{"compound": "Ir2CoPdSi2", "space_group": "P3m1", "system": "-3% biaxial strain in the (0001) plane, other dimensions held", "method": "HSEsol", "net spin moment [μB per atom]": 0.27}
{"compound": "GdNiO2", "space_group": "P4/mmm", "system": "at 4 GPa", "method": "r²SCAN+SOC", "net spin moment [μB per atom]": 1.98}